Calculated properties

LaGa<sub>6</sub> (#125), (101) surface plane, 9.4 Å thick film; DFT-HSE06; N(E) within ~0.2 eV of E<sub>F</sub> 0.279 states/eV per atom
TiGe<sub>2</sub> (titanium digermanide) (#180), (0001) surface plane, 11.3 Å thick film; DFT-r2SCAN; N(E) within ~0.2 eV of E<sub>F</sub> 0.552 states/eV per atom